Mg3RhAg2 in P-3m1 / r2SCAN meta-GGA / volume 16.7 Å³ per atom
CrCo<sub>2</sub>ZnN in #123 / r2SCAN meta-GGA / volume 10.7 Å³ per atom